We ran r2SCAN+rVV10 on Ba2Te2S5 in #2 and found that its B0 is 27 GPa.
When ScAg3Au in #8 is calculated with r2SCAN meta-GGA, the B0 is 112 GPa.
When CaIr2Al2 in P4/nmm is calculated with r2SCAN meta-GGA, the B0 is 129 GPa.
We ran r2SCAN+U on BaMnV2O8 in P-3 and found that its B0 is 40 GPa.